DFT results

r²SCAN with semicore states run on a-InGaZnO4, O atom (bonded to 2 In and 1 Ga at 1.85 to 2.10 Å), melt-quench model no. 2, without defects (remark: such values missed their lab check; a learned potential made the glass) finished: ¹⁷O quadrupolar coupling constant C_Q = 5.43 MHz